{"formula": "a shorted capacitor of polar (Pca21) Hf0.5Zr0.5O2 (111) between Pt(111) electrodes", "case": "6 cation planes thick, ordered alloy, fcc Pt strained to fit the film, abrupt single-domain model, polarization counted from cubic fluorite, with 1/2 O removed for each outermost cation at its top interface, polarized toward the top interface", "xc": "RPBE on r2SCAN+rVV10 geometries", "remark": "not checked against measurements; an electrode reconstructed; an electrode reconstructed in the reference capacitor; includes any change in the interface's reconstruction", "uncorrected oxygen removal energy at the stoichiometric interface with respect to O₂ at 0 K [eV per O removed]": 1.97}